When an O vacancy near the o-HfO2(100)/a-SiO2 interface (4.5 Å into the orthorhombic HfO2 from interface 1, at a site bonded to 3 Hf) is calculated with r2SCAN (remark: one site in one model; a metastable level in HSE06; the same calculation in HSE06 missed its lab check), the Et − EV (0/-1, o-HfO2) is 4.62 eV and the Et − EV (-1/-2, o-HfO2) is 4.39 eV.